Q: What does GGA-PBE give for zinc-blende CdS in F-43m (+2% biaxial strain in the (001) plane)?
A: The lowest Γ-point phonon frequency excluding acoustic modes (imaginary reported as negative) is 205.9 cm-1.

Task: estimate the Stillinger-Weber (force field) result for CdSeTe3Zn3 in P3m1 (at 1.5 GPa).
Answer: lowest Γ-point phonon frequency excluding acoustic modes (imaginary reported as negative) 40.64 cm-1

Task: estimate the MACE-MPA-0 (machine-learned potential) result for Sr2TiHfO6 in I4/m.
Answer: lowest Γ-point phonon frequency excluding acoustic modes (imaginary reported as negative) -39.72 cm-1

Q: What does PBE+D3(BJ) give for Mo3S5Se3W in Pm?
A: The lowest Γ-point phonon frequency excluding acoustic modes (imaginary reported as negative) is 30.49 cm-1, the average ε∞ is 13.02 and the direction-averaged n(0) is 3.608.